Calculated properties

1. Pd8Te7Cl [P-3m1], two widely spaced dopants: DFT (LDA) (remark: doubtful: it includes the strain energy of another functional's geometry) pair interaction energy E_int (negative values indicate attraction) 0.145 eV
2. KTlTe2 [I4/mcm], Sb substituting for Te, 1 in 16: PET-OMat-S (machine-learned potential) substitutional energy 1.39 eV